compound; symmetry; system; functional; V/N [Å³/atom]
ordered Sn0.5Si2Ge1.5C; R3m; -; rev-vdW-DF2; 17.3
Se4Sn3Te2; P-3m1; -1% equibiaxial strain in (0001); PBE+D3(BJ); 26.7
Mg6O7Zn; R-3m; under uniaxial strain of +1.6% in the [0001] direction; rigid-ion Morse (force field); 9.5
Cs2F6Sn; Fm-3m; -; PET-MAD-S 1.6 (machine-learned potential); 21.3
ordered Si0.5Ge0.5; Imm2; -; DFT (PBEsol); 22.5
EuGe2Pd2; P4/nmm; -1.5% equibiaxial strain in (110); PET-OMat-S (machine-learned potential); 19.6
IrNiPt2Si4; Pm; -; MACE-MPA-0 (machine-learned potential); 14.3
ordered Cd0.5Zn0.5Se0.5Te0.5; R3m; -; DFT (PBE); 29.7
AlNbRu6; P4/mmm; +1.2% equibiaxial strain in (001); PET-OMat-S (machine-learned potential); 14.5
AlC3SiTi5; R3m; -; r2SCAN meta-GGA; 12.8
AgInBi; Imm2; +2% uniaxial strain along [010]; PBE+D3(BJ); 24.5
Ga2SiTe; P3m1; -; PET-OMat-S+D3(BJ) (machine-learned potential); 25.5